{"formula": "TaMo2WSe8", "sg": "Pmm2", "xc": "MACE-MPA-0 (machine-learned potential)", "remark": "doubtful: it includes the strain energy of another functional's geometry", "energy of mixing from TaW3Se8 and TaMo3Se8 in the Pmm2 structure [meV/atom]": 5.711}
{"formula": "TaMoW2Se8", "sg": "Pmm2, No. 25", "xc": "r2SCAN+rVV10", "remark": "doubtful: it includes the strain energy of another functional's geometry", "energy of mixing from TaW3Se8 and TaMo3Se8 in the Pmm2 structure [meV/atom]": -1.041}